Computed values

| formula | space group | case | method | remark | energy relative to the P-6m2 ordering [meV per atom] |
|---|---|---|---|---|---|
| intermetallic Mg4Pd2GaAl | P-62m | - | TPSS | doubtful: it includes the strain energy of another functional's geometry | -2.176 |
| Zr4AlIn | Pmmn | - | HSE06 | doubtful: it includes the strain energy of another functional's geometry | -4.359 |
| Ca2Cu2AsSb | Pmmn | - | r2SCAN | - | -12.73 |
| HfTi3Sn2 | P-3m1 | P-3m1 order with 57% unlike pairs | RPA@r2SCAN | - | -73.53 |